rutile SnO2 [P42/mnm], Mn atom occupying a Sn lattice site, charge -1, spin 2, about C2h symmetry, nucleus: Sn with 6 O at 2.01 to 2.09 Å, 3.16 Å from the atom with the most spin, mean of 2 alike by r2SCAN on HSE06 geometries (remark: the isotropic part lacks core polarization) -> a_iso(¹¹⁹Sn) -61.2 MHz, anisotropic ¹¹⁹Sn hyperfine coupling constant b (A∥ = a + 2b) -1.46 MHz